Computed values

formula & space group & system & functional & net spin moment [Bohr magnetons per atom] \\
\hline
orthorhombic AgMnTiS$_4$ & Imma & -3% biaxial strain parallel to (001) & DFT-PBEsol & 0.00 \\